Calculated properties

compound	symmetry	system	functional	remark	result
insertion reaction SiH2Cl2 + SiHCl → SiH2ClSiHCl2 in the gas phase	-	-	transition-state theory with Eckart tunneling on ωB97M-V//ωB97X-D3(BJ)	this method missed its lab check on rates; overstated, as the saddle lies below the reactants; may be far slower at low pressure	log10 of the reaction probability per collision (100 °C, high-pressure limit) -5.8; log10 of the reaction probability per collision (200 °C, high-pressure limit) -5.6; log10 of the reaction probability per collision (300 °C, high-pressure limit) -5.5; log10 of the reaction probability per collision (400 °C, high-pressure limit) -5.4
BN	F-43m	S on N's site next to a vacancy of B, charge -1, spin 1/2, about C3v symmetry, nucleus: B with 4 N at 1.49 to 1.58 Å, 2.83 Å from the atom with the most spin, mean of 6 alike	r2SCAN on HSE06 geometries	in a test radical the isotropic part was over 25% off the all-electron value	isotropic ¹¹B hyperfine coupling a -5.81 MHz; axial ¹¹B hyperfine coupling b (A∥ = a + 2b) 0.91 MHz
fluorinated wurtzite ZnO(10-10), with 11.9 F per nm²	-	surface Zn atom (bonded to 3 F and O, and to Cl of the adsorbate; 1.3 Å below the adsorbate-free surface's top heavy atom) beside intact adsorbed MoO2Cl2, coverage 0.75 per nm²	r2SCAN+rVV10	the surface is metastable, as it has a lower form; partly dissociated, with a bond stretched by over 18%; at best metastable, as a reacted form is lower; a bond of the surface opens	shortest bond length Zn-F 1.94 Å; longest bond length Zn-F 2.11 Å; bond length Zn-O 2.10 Å; bond length Zn-Cl (to the adsorbate) 2.36 Å
transfer of CH3 from adsorbed Si(CH3)2(OC(CF3)(CHC(CF3)(O))) to the Cu(111) surface to leave adsorbed Si(CH3)(OC(CF3)(CHC(CF3)(O)))	-	-	harmonic transition-state theory on RPBE//rev-vdW-DF2	-	log10 of the forward rate constant in s⁻¹ (200 °C) 0.6; log10 of the forward rate constant in s⁻¹ (300 °C) 2.8; log10 of the forward rate constant in s⁻¹ (400 °C) 4.3; log10 of the backward rate constant in s⁻¹ (300 °C, per site at unit coverages) 9.2
wurtzite gallium mononitride	-	Mn replacing Ga neighboring P replacing N (MnGa–PN), charge +1, spin 3/2, about Cs symmetry, nucleus: Ga with 4 N at 1.92 to 1.98 Å, 2.89 Å from the atom with the most spin, mean of 2 alike	HSE	the sign means little, as η is near 1	quadrupole coupling eQVzz/h of ⁶⁹Ga 15.3 MHz; field-gradient asymmetry η 0.92
subsurface interstitial O under the Ni-terminated δ-Ni2Si(100) surface	-	axes b < a < c, 1.9 O atoms/nm², most stable site 2.15 to 4.3 Å deep	rev-vdW-DF2	-	height of O above the clean surface's top atoms -4.43 Å; distance from O to the nearest Si 1.77 Å; distance from O to the nearest Ni 2.03 Å; Bader charge of O -1.52 e
reaction Al(CH3CH(CH2)CH3)2Cl* → Al(CH3CH(CH2)CH3)Cl* + CH3CH(CH2)CH3* on Al-terminated D023-ZrAl3(110)	-	-	r2SCAN+rVV10//rev-vdW-DF2	this method puts whole depositions too far uphill	reaction energy (each species adsorbed separately) -0.15 eV
gaseous VCl3(OSiMe3)	-	name: trichloro(trimethylsiloxo)vanadium	G0W0@ωB97X-D3(BJ)//ωB97X-D3(BJ)	not checked against measurements	binding energy of occupied level 7 (counted from the highest, with levels of like energy grouped) 12.6 eV; binding energy of occupied level 8 (counted from the highest, with levels of like energy grouped) 12.9 eV; binding energy of occupied level 9 (counted from the highest, with levels of like energy grouped) 12.9 eV; binding energy of occupied level 10 (counted from the highest, with levels of like energy grouped) 13.4 eV; binding energy of occupied level 11 (counted from the highest, with levels of like energy grouped) 13.6 eV; binding energy of occupied level 12 (counted from the highest, with levels of like energy grouped) 13.7 eV
tantalum(III) nitride	P-62m, No. 189	vacancy-mediated Y diffusion, on the Ta sublattice, in a pair with one Ta vacancy	r²SCAN	not checked against measurements; activation energies built on it missed their lab check	migration barrier (within the (001) plane) 3.58 eV; upper bound on the migration barrier (in all three dimensions) 4.08 eV; top of the highest hop in which the guest moves (above the lowest guest-vacancy pair) 1.82 eV
the gas-phase oxidative addition Rh(CH2CHCH2)(CO) + SiH2Cl2 → Rh(CH2CHCH2)(SiH2Cl)Cl(CO)	-	-	CCSD(T)//ωB97X-D3(BJ)	the same calculation in ωB97M-V missed its lab check on activation energies; part of the path wasn't followed, so the barrier may be higher; a lower saddle may exist; its basis overbinds saddles with such heavy atoms, so the barrier is probably too low	activation enthalpy at 298 K (from separated reactants, singlet path) -58.6 kJ/mol
gas-phase abstraction MoH2(EtCp)2 + OH → MoH2(cyclo[C(CHCH3)CHCHCHCH])(EtCp) + H2O	-	-	ωB97M-V//ωB97X-D3(BJ)	-	Eckart tunneling factor at the highest transition state (100 °C) 1; Eckart tunneling factor at the highest transition state (200 °C) 1; Eckart tunneling factor at the highest transition state (300 °C) 1; Eckart tunneling factor at the highest transition state (400 °C) 1
C dangling bond with three Si neighbors and an added Cl atom near the polar 4H-SiC/SiO2 interface	-	d = 0.9 Å into 4H-SiC, interface 2: SiO2/C-face 4H-SiC(000-1)	HISS	one site in one model; the site was built around H, so may be tight; a lower structure may be missing; not checked against measurements	binding energy (positive if bound) relative to a free Cl atom (charge 0 before and after) 0.71 eV; binding energy (positive if bound) relative to a free Cl atom (Fermi level at the VBM of 4H-SiC) 0.71 eV; binding energy (positive if bound) relative to a free Cl atom (Fermi level at mid-gap of 4H-SiC) 0.71 eV; binding energy (positive if bound) relative to a free Cl atom (Fermi level at the CBM of 4H-SiC) -0.69 eV
perovskite BaTiO3 with 2 Sr for Ba and 2 Hf for Ti in 8 formula units	-	one quasi-random cell, stress-free, space group Cm, pseudocubic axes a ≤ b ≤ c	PBEsol on r2SCAN+rVV10 geometries	this method missed its lab check	optical permittivity along a 5.55; optical permittivity along b 5.55; optical permittivity along c 5.27
prereaction complex for gas-phase formation of Ta(OH)3F2 and HF from Ta(OH)2F3 and H2O by protonolysis	-	singlet state	r2SCAN-D4//ωB97X-D3(BJ)	not checked against measurements	enthalpy at 298 K relative to the separated reactants -71.6 kJ/mol
Ag replacing Al at the Σ5 (310) symmetric tilt boundary about [001] in the θ phase CuAl2	-	areal solute density 1/0.91 nm⁻²	r²SCAN	not checked against measurements	segregation energy from a substitutional site in bulk CuAl2 (negative if bound) (most stable site) -0.49 eV
4H-carborundum	P6_3mc, No. 186	B replacing Si neighboring Ga replacing Si (BSi–GaSi), lowest-energy configuration for each charge state	HSE	not checked against measurements	change in formation energy at a hydrostatic volume change of -1.5% (charge 0) -32 meV; change in formation energy at a hydrostatic volume change of +1.5% (charge 0) 21 meV; change in formation energy at -2% biaxial strain in the (001) plane (charge 0) -225 meV; change in formation energy at +2% biaxial strain in the (001) plane (charge 0) 64 meV; change in formation energy at -1% strain under uniaxial stress along [100] in the most favourable orientation (charge 0) -106 meV; change in formation energy at +1% strain under uniaxial stress along [100] in the most favourable orientation (charge 0) -9 meV
the reaction Hf(NH2)Cl2* → Hf(NH)Cl2* + H* on Hf/N-terminated HfN(100)	-	-	rev-vdW-DF2	this method missed its lab check; the barrier may be too low, as DFT didn't follow the whole path	activation barrier from the adsorbed reactant 0.65 eV
Ta(NMe2)5 adsorbed on hydroxylated hexagonal La2O3(0001), with 10.0 OH per nm²	-	coverage 0.83 per nm², intact	r2SCAN+rVV10	one of several forms of this termination; the surface is metastable, as it has a lower form; a bond of the surface opens	shortest bond from adsorbate Ta to surface O 2.14 Å; shortest hydrogen bond (O-H···N, from the surface's H to the acceptor) 2.03 Å; largest change in Ta-N bond length on adsorption 0.109 Å; largest change in C-N bond length on adsorption -0.024 Å; largest change in C-H bond length on adsorption 0.021 Å
I loss from adsorbed CH3CH2I to give C2H5* and I* on Mo(110) after preadsorption of 2.3 C5H5 per nm²	-	simulation cell of 1.75 nm² in the surface plane	RPBE//rev-vdW-DF2	the clean surface's cell may differ in width	energy of the transition state less that on the clean surface, both relative to the gas 0.48 eV
gaseous LaEt2(NH2)⁺	-	doublet, cation of: amidodiethyllanthanum	ωB97X-D3(BJ)	-	highest Hirshfeld spin population on one ethyl ligand 0.87; Hirshfeld spin population on the amido ligand 0.01
nonpolar orthorhombic HfO2 (space group Pbcn) with La substituting 6.25% of the cations, 1.56% of the O sites vacant for charge compensation and a further 3.12% of the O sites vacant without compensation	-	cell and ions relaxed to zero stress, single Hf30La2O61 SQS cell	r²SCAN	not checked against measurements; an electronic state is unsure	energy relative to the polar Pca21 phase 39.9 meV per formula unit
a-HfO2-coated a-In2O3	-	Hf atom (bonded to 5 O at 2.01 to 2.19 Å and 1 F at 2.11 Å; bonded to the added F; 5.7 Å into the amorphous HfO2 from the other interface) at an O vacancy with added F (charge +1; 5.5 Å into the amorphous HfO2 from the interface) in a stack	HSE06 ΔSCF	atoms' shifts narrowly missed their lab check; one small model of the interface; the frozen core made Hf's shifts 21% too large in test molecules	core-level Hf 4f binding-energy shift (relative to the same atom without the defect) 0.79 eV
Mg-W codoped zincblende AlN with 25% and 8.33% of the cations replaced, respectively	-	cell and ions relaxed to zero stress, single Al32Mg12W4N48 SQS cell	r2SCAN+rVV10	not checked against measurements	energy relative to the wurtzite phase 1.9 meV per formula unit
O vacancy with added H near the amorphous HfO2/amorphous SiO2 interface	-	depth in a-SiO2 = 0.8 Å, relative to interface 1	HISS	one site in one model; not checked against measurements	binding energy (positive if bound) relative to a free H atom (charge +1 before and after) 3.50 eV; binding energy (positive if bound) relative to a free H atom (charge 0 before and after) 0.34 eV; binding energy (positive if bound) relative to a free H atom (Fermi level at mid-gap of amorphous HfO2) 2.38 eV